{"formula": "trigonal B2NSb", "sg": "#156", "xc": "LAK", "calculated band-gap energy [eV]": 0.00}
{"formula": "rock-salt MgO", "case": "ε_[111] = -1.6%, uniaxial", "xc": "DFT (LDA)", "calculated band-gap energy [eV]": 5.04, "expt.": "unstrained MgO (rock-salt, Fm-3m): band gap = 7.8 eV (approximate)"}
{"formula": "orthorhombic CuSn4", "sg": "#68", "case": "-2% biaxial strain parallel to (001)", "xc": "DFT (LDA)", "calculated band-gap energy [eV]": 0.00}
{"formula": "hexagonal LuCuSn", "sg": "#186", "case": "+1.6% biaxial strain parallel to (10-10)", "xc": "DFT (PBE)", "calculated band-gap energy [eV]": 0.00}